First-principles data

Compound, Space group, Theory, Remark, Result
La₂NiO₆V, "R3̄, rhombohedral", HISS, not the ground state, magnetic moment 0.3 μB/atom
Ir₃Pd, "R3̄m, rhombohedral", HSE03, -, electronic density of states near the Fermi level (within about 0.2 eV) 0.833 states/eV per atom; Fermi-surface average of v_F 6.078 10⁵ m/s